Computed values

* HfO2(-111) (monoclinic, clean surface), surface Hf atom (bonded to 6 O, and to O of the adsorbate; 1.3 Å below the adsorbate-free surface's top heavy atom) beside intact adsorbed iPrOH, coverage 0.76 per nm²: r2SCAN ΔSCF on r2SCAN+rVV10 geometries (remark: its lab check passed, but had no case like this; its calibration, in a metal, may not carry over; less sure for a transition metal in a compound) BE(Hf 4f7/2) relative to E_vac of the surface prior to adsorption (single-line experimental calibration) 21.62 eV